DFT results

- Cd4 S2 Se1 Te1 [P1]: LDA (remark: doubtful: it includes the strain energy of another functional's geometry) configurational energy relative to the ordered Pm structure containing 46% unlike pairs 5.305 meV/atom